{"formula": "monoclinic HfO2", "case": "S–Li complex (S_O–Li_i)", "xc": "DFT (r2SCAN)", "remark": "some electrons of S_O–Li_i(0) may be the host's own; a level of S_O–Li_i may be missing", "complex binding energy for S_O⁰ + Li_i⁰ → (S_O–Li_i)⁰ (energy released on pairing) [eV]": 0.23}
{"formula": "HfZrO4", "sg": "Pc, No. 7", "case": "Mg–vacancy complex (Mg_Hf–Vac_O), ordered alloy phase", "xc": "DFT (r2SCAN)", "complex binding energy for Mg_Hf²⁻ + Vac_O²⁺ → (Mg_Hf–Vac_O)⁰ (energy released on pairing) [eV]": 1.44, "complex binding energy for Mg_Hf²⁻ + Vac_O⁺ → (Mg_Hf–Vac_O)⁻ (energy released on pairing) [eV]": 0.77, "complex binding energy for Mg_Hf²⁻ + Vac_O⁰ → (Mg_Hf–Vac_O)²⁻ (energy released on pairing) [eV]": 0.14, "complex binding energy for Mg_Hf²⁻ + Vac_O²⁻ → (Mg_Hf–Vac_O)⁴⁻ (energy released on pairing) [eV]": -0.47}
{"formula": "monoclinic ZrO2", "case": "La–Mg complex (La_Zr–Mg_Zr)", "xc": "hybrid DFT (HSE06)", "remark": "the host may rearrange around La_Zr–Mg_Zr(+1); a lower state of La_Zr–Mg_Zr(+1) may be missing; the host may rearrange around Mg_Zr(+1)", "complex binding energy for La_Zr⁰ + Mg_Zr⁺ → (La_Zr–Mg_Zr)⁺ (energy released on pairing) [eV]": 1.10}
{"formula": "alpha-quartz SiO2", "sg": "P3221, No. 154", "case": "B–F complex (B_Si–F_i)", "xc": "PBE0", "remark": "B_Si–F_i(0) can rearrange into a lower defect; B_Si–F_i can rearrange into a lower defect; F_i can rearrange into a lower defect", "complex binding energy for B_Si⁰ + F_i⁰ → (B_Si–F_i)⁰ (energy released on pairing) [eV]": 2.61}
{"formula": "monoclinic Ga2O3", "case": "S–Sn complex (S_O–Sn_Ga)", "xc": "hybrid DFT (HSE06)", "complex binding energy for S_O²⁺ + Sn_Ga⁺ → (S_O–Sn_Ga)³⁺ (energy released on pairing) [eV]": -0.98, "complex binding energy for S_O⁰ + Sn_Ga⁺ → (S_O–Sn_Ga)⁺ (energy released on pairing) [eV]": -0.18}